When an In atom (neighbours O at 2.05, 2.06, 2.07 and 2.11 Å; nearest metal Ga at 2.89 Å; 2.97 Å from the defect) at an O vacancy (charge +2; the missing O was bonded to 2 In and 2 Zn; nearest metals Zn at 1.9 Å, Zn at 2.3 Å, In at 2.3 Å, In at 3.0 Å and Zn at 3.3 Å) in low-density non-crystalline InGaZnO4 (mass density 4.75 g/cm³) is calculated with LAK ΔSCF on r²SCAN geometries (remark: not checked against measurements; a learned potential made the glass; the structure isn't a minimum in HSE06; includes a lasting rearrangement of the glass; without the cell's charged background, about 0.2 eV higher per unit of positive charge), the E_B(In 3d) − ⟨E_B(In 3d, defect-free film)⟩ is 0.02 eV.